Computed values

[r²SCAN+rVV10] Ba3Pd4Bi2As2 (P-3m1): mean Bader charge (Ba) = 1.28 e, mean Bader charge (Pd) = -0.50 e, mean Bader charge (Bi) = -0.02 e, mean Bader charge (As) = -0.90 e
[r2SCAN] Ag1 In1 (C2/m): mean Bader charge (Ag) = -0.24 e, mean Bader charge (In) = 0.24 e
[r2SCAN] Ag2 Ni1 Y8 (C2/m): mean Bader charge (Y) = 1.06 e, mean Bader charge (Ni) = -3.03 e, mean Bader charge (Ag) = -2.73 e
[r2SCAN] In5 Ir2 La4 (P2/m): mean Bader charge (La) = 1.38 e, mean Bader charge (Ir) = -1.54 e, mean Bader charge (In) = -0.48 e
[r²SCAN+U] LaMnTeO6 (C2/c): mean Bader charge (La) = 2.32 e, mean Bader charge (Mn) = 1.85 e, mean Bader charge (Te) = 3.43 e, mean Bader charge (O) = -1.27 e
[r2SCAN] Bi9 Ti8 (P4/nmm): mean Bader charge (Ti) = 1.01 e, mean Bader charge (Bi) = -0.90 e
[r2SCAN] Al1 Pd3 Y2 (P6₃/mmc): mean Bader charge (Y) = 1.61 e, mean Bader charge (Pd) = -1.42 e, mean Bader charge (Al) = 1.04 e
[r2SCAN] Sr6TaO8 (Fm-3m): mean Bader charge (Sr) = 1.54 e, mean Bader charge (Ta) = 2.95 e, mean Bader charge (O) = -1.50 e
[r2SCAN] Al4 Au1 Pt3 Y2 (P4̄m2): mean Bader charge (Y) = 1.81 e, mean Bader charge (Pt) = -3.08 e, mean Bader charge (Au) = -1.75 e, mean Bader charge (Al) = 1.84 e
[r²SCAN+rVV10] Au1 Ba4 Rh1 Zn2 (P6̄m2): mean Bader charge (Ba) = 0.81 e, mean Bader charge (Rh) = -1.35 e, mean Bader charge (Au) = -1.36 e, mean Bader charge (Zn) = -0.27 e
[r2SCAN] Cr1 Pd1 Pt2 (P4/mmm): mean Bader charge (Cr) = 1.15 e, mean Bader charge (Pd) = -0.13 e, mean Bader charge (Pt) = -0.51 e
[r2SCAN] BaTiSi3O9 (P-6c2): mean Bader charge (Ba) = 1.71 e, mean Bader charge (Ti) = 2.46 e, mean Bader charge (Si) = 3.33 e, mean Bader charge (O) = -1.57 e
[r²SCAN+rVV10] Al2 Mg1 Te4 (I4̄2m): mean Bader charge (Mg) = 1.59 e, mean Bader charge (Al) = 1.98 e, mean Bader charge (Te) = -1.39 e
[r²SCAN+rVV10] Ac1 Mg3 Sb3 (R3̄): mean Bader charge (Ac) = 1.79 e, mean Bader charge (Mg) = 1.55 e, mean Bader charge (Sb) = -2.15 e
[r2SCAN] Pd2AuZn3 (P4/mmm): mean Bader charge (Pd) = -0.48 e, mean Bader charge (Au) = -0.57 e, mean Bader charge (Zn) = 0.51 e
[r2SCAN] Cu1 S5 Sb1 Sr2 (Cmc2₁): mean Bader charge (Sr) = 1.55 e, mean Bader charge (Cu) = 0.54 e, mean Bader charge (Sb) = 1.51 e, mean Bader charge (S) = -1.03 e
[r²SCAN+rVV10] C₁₃H₆O₄S₅ (Cm): mean Bader charge (C) = 0.18 e, mean Bader charge (H) = 0.14 e, mean Bader charge (O) = -1.16 e, mean Bader charge (S) = 0.28 e
[r²SCAN+rVV10] C₉H₁₇CoN₆ (P1̄): mean Bader charge (Co) = 1.14 e, mean Bader charge (C) = 0.45 e, mean Bader charge (N) = -1.27 e, mean Bader charge (H) = 0.14 e
[r²SCAN+rVV10] C₁₄H₁₈Cl₂N₂O₂Ti (Cc): mean Bader charge (N) = -1.36 e, mean Bader charge (H) = 0.06 e, mean Bader charge (Ti) = 2.22 e, mean Bader charge (C) = 0.21 e, mean Bader charge (O) = -1.12 e, mean Bader charge (Cl) = -0.68 e
[r2SCAN] Ir2 Si1 Sn1 Ta2 (Pm): mean Bader charge (Ta) = 1.57 e, mean Bader charge (Ir) = -1.90 e, mean Bader charge (Sn) = 0.35 e, mean Bader charge (Si) = 0.31 e
[r2SCAN] Co2 Y5 (C2/c): mean Bader charge (Y) = 1.07 e, mean Bader charge (Co) = -2.67 e
[r2SCAN] MgRh2Ga4 (P42/mnm): mean Bader charge (Mg) = 1.57 e, mean Bader charge (Rh) = -1.25 e, mean Bader charge (Ga) = 0.23 e
[r2SCAN] CoNi2Cu2 (P-3m1): mean Bader charge (Co) = 0.14 e, mean Bader charge (Ni) = -0.07 e, mean Bader charge (Cu) = 0.00 e
[r2SCAN] As2 O7 Rb1 Sc1 (P2₁/c): mean Bader charge (Rb) = 0.90 e, mean Bader charge (Sc) = 2.21 e, mean Bader charge (As) = 2.85 e, mean Bader charge (O) = -1.26 e